Calculated properties

Compound & Case & Method & Remark & Share of sites whose stable charge is +1 [%] \\
\hline
one H atom captured in an O vacancy in a-InSnZnO_x (In:Sn:Zn = 4:1:1) & E$_{F}$ = E$_{C}$, 11 sampled sites capable of trapping electrons & DFT-HSE06 & a learned potential made the glass; not checked against measurements & 100 \\